First-principles data

According to PET-OMAD-S+D3(BJ) (machine-learned potential), Al3As2Sb (Pmn21) has a frequency of the lowest Γ-point optical mode (negative values denote imaginary frequencies) of 48.41 cm-1.
According to GGA-PBEsol, the (010) surface of TlGaO2 (Ima2) (8.0 Å film) has a surface energy per unit area of 0.79 J m⁻².
At the DFT-LDA level, Sc5CuZn4(101) (P4/mmm, #123) (9.6 Å film) shows an electron work function of 3.70 eV.
According to r²SCAN, In substituting for Zn (site 3 of 3) in Mg3Cd2Zn3O8 (Pm) (1 in 6) has a substitutional energy of 0.28 eV.
At the GGA-PBEsol level, Co2Cu5 (I4/mmm, #139) shows a total magnetic moment per atom of 0.42 μB per atom.
At the r²SCAN level, the (010) surface of gallium tantalate (GaTaO4) (Pbcn, #60) (5.8 Å film) shows a surface energy per unit area of 0.72 J m⁻².
According to HSE, the point defect Va(P)⁰ (next to 1 Ga and 3 In) in In2GaP3 (P2_1, #4) (24-atom cell, from the pure elements) (remark: doubtful: it includes the strain energy of another functional's geometry) has a defect formation enthalpy ΔHf of 2.93 eV.
At the DFT-LDA level, the point defect Va(P)⁰ (site 1 of 2) in Ga2PAs (Pmc2_1, #26) (32-atom cell) shows a calculated gap between the highest occupied and lowest unoccupied levels of 0.000 eV.
At the HSE level, In2Ga2N3As(010) (Cm, #8) (3.4 Å film) shows a calculated lowest direct bandgap of 2.814 eV.
According to HSE06+D3, Zr2Sn3Se10 (C2/m, #12) has a mean atomic volume of 26.5 A^3/atom.
At the PET-OMAD-S (machine-learned potential) level, RbSrCl2Br(100) (P4/mbm, #127) (3.8 Å film) shows a surface energy per unit area of 0.25 J m⁻².
At the r²SCAN level, the point defect Ni(Cu) in SrCuGe (P4/nmm, #129) (1 in 8) shows a DOS near EF (about ±0.4 eV) of 0.531 states/eV per atom.
At the GGA-PBEsol level, the point defect He(i)⁰ in La3RhIn3Sn2 (P31m, #157) (27-atom cell) shows a DOS near EF (about ±0.4 eV) of 0.466 states/eV per atom.
At the vdW-DF2 level, Au3Sn3BiSb2 (P1, #1) shows a DOS near EF (about ±0.4 eV) of 0.458 states/eV per atom.
According to r²SCAN+D3(BJ)-ATM, a two-dimensional (2D) nanosheet of CdPSe2S (C2/m, #12) (2 layers) has an IP of 6.01 eV.
At the GAM level, the point defect H(i)⁰ in HfRh2Zn (Fm-3m, #225) (32-atom cell, from the pure elements) (remark: doubtful: it includes the strain energy of another functional's geometry) shows a defect formation enthalpy ΔHf of 1.11 eV.
At the GGA-PBEsol level, D022 TaAl3 (I4/mmm) shows a DOS near EF (about ±0.4 eV) of 0.191 states/eV per atom.
According to GGA-PBEsol, NbV5(10-10) (P-3m1, #164) (14.8 Å film) has an electron work function of 3.93 eV.
At the PBE0 level, a neutral Si interstitial in SnSi5Ge6 (P2) (24-atom cell) shows a highest spin moment of any atom of 0.000 Bohr magnetons.
At the GGA-PBEsol level, BaSrAgBi (F-43m, #216) shows a calculated band-gap energy of 0.00 eV.
According to optPBE-vdW, CuPtSb(110) (Cmce, #64) (9.8 Å film) has an electron work function of 4.70 eV.
At the PET-OMat-S (machine-learned potential) level, the point defect S(Br) (6-fold site) in CsLi2BaBr5 (P4/mmm, #123) (1 in 20) shows a substitutional energy of 2.71 eV.
At the GGA-PBEsol level, the point defect O(i)⁰ in BaNi4Au8 (I4/mmm, #139) (26-atom cell, from the pure elements) (remark: doubtful: it relaxed to a cell whose proportions differ from the given one's by over 8%) shows a defect formation enthalpy ΔHf of -0.02 eV.
According to HSE, TaW2Mo (Fm-3m, #225) has a calculated band-gap energy of 0.00 eV.
At the GGA-PBEsol level, the point defect Cd(Sn) (site 1 of 3) in CaNb6Sn6 (P6/mmm, #191) (1 in 12) shows a DOS near EF (about ±0.4 eV) of 0.649 states/eV per atom.
At the HSE level, ZrNiGe(10-10) (P6_3mc, #186) (3.5 Å film) shows a calculated band-gap energy of 0.00 eV.
At the r²SCAN+D4 level, Ga3AlP3Sb(11-20) (R3m, #160) (4.0 Å film) shows an electron affinity of 3.62 eV.
At the r²SCAN level, a neutral Br vacancy in BaH2O7Br2 (C2/c) (24-atom cell) shows an average outward displacement of the defect's nearest neighbors of -0.591 Å and a maximum host-atom displacement Δr_max of 1.650 Å.
According to r²SCAN+rVV10, Pt5NiGe3 (Amm2, #38) has an E_form of -0.37 eV per atom.
According to HSE, Sr2Pt2Al3(001) (C2/m, #12) (12.9 Å film) has a calculated band-gap energy of 0.00 eV.
According to GGA-PBEsol, Hf6RuS (P-1, #2) has a DOS near EF (about ±0.4 eV) of 0.657 states/eV per atom.
According to HSE, Ti5Mo(110) (P-1, #2) (5.3 Å film) (remark: doubtful: it includes the strain energy of another functional's geometry) has a surface energy per unit area of 2.44 J m⁻².